## Ga<sub>9</sub>Rh<sub>4</sub>Y<sub>11</sub> in Cmmm
DFT (r2SCAN) results
Fermi-level density of states: 0.48 per eV per atom

## In<sub>3</sub>La<sub>8</sub> in C2/m
DFT (r2SCAN) results
Fermi-level density of states: 1.00 per eV per atom

## RePr<sub>2</sub>C<sub>2</sub> in Pnma
DFT (r2SCAN) results
Fermi-level density of states: 0.39 per eV per atom

## Ga3Ge in Fm-3m
DFT (r2SCAN) results
Fermi-level density of states: 0.43 per eV per atom